First-principles data

formula  symmetry  functional  result
AgBS2  P-4m2  HSEsol  net magnetization 0.00 μB/atom
LiTi3O2N2  C2/m  the learned potential PET-MAD, at its own relaxed structure and not DFT's  MLIP-relaxed volume 9.16 Å^3/atom; formation energy after relaxation with a machine-learned potential only -2.421 eV/atom; energy above hull after MLIP-only relaxation 7 meV/atom
Ba2Y2Mn4O11  Cmmm  r2SCAN+U  volume 12.3 Å^3/atom
U3Pt3Ga8  Immm  DFT-r2SCAN  enthalpy of formation -0.58 eV/atom